La3Rh3Sb4 (space group I-43d), (211) surface; r2SCAN meta-GGA; γ_surf 0.87 J/m²
PtNiNd₂O₆ (111) (space group P2₁/c, no. 14); r2SCAN meta-GGA; γ_surf 1.57 J/m²
SnTl₄S₄ (201) (space group C2/m, no. 12); r2SCAN+rVV10; γ_surf 0.30 J/m²
Sr3C4Te (space group Immm), (001) surface; r2SCAN meta-GGA; γ_surf 0.42 J/m²